amorphous SiO2 surface bearing 4.1 OH groups per nm², pentakis(dimethylamido)tantalum adsorbed on a full inhibitor layer of bis(dimethylamino)dimethylsilane (bound by SiMe2(NMe2)2 + H* → SiC4H12N* + C2H7N; 2.1 per nm²), 1.45 nm² cell | ωB97M-V//r²SCAN+rVV10 (remark: not checked against measurements; one patch of a glass that a learned potential made; the slab has a lower form) | molecular adsorption energy, E(surface + molecule) − E(surface) − E(molecule): -0.91 eV